DFT results

With RPBE, we obtain for the (0001) surface of Pt3Ga5Ge (space group P3m1) an energy of adsorption of CO (GGA-RPBE) of -0.40 eV.